{"compound": "Ag3AsSe4", "space_group": "Pmn21", "method": "r²SCAN+rVV10", "magnetic moment per atom [μB per atom]": 0.00}
{"compound": "Dy2Ru3Ga9", "space_group": "Cmcm", "method": "r2SCAN", "hyperbolic window width ΔE [eV]": 0.00, "chroma in the L*a*b* color space": 2, "CIE 1976 lightness (L*)": 72, "a*": -1, "CIELAB yellow-blue coordinate b*": -2.1, "minimum plasma energy over polarizations [eV]": 2.08}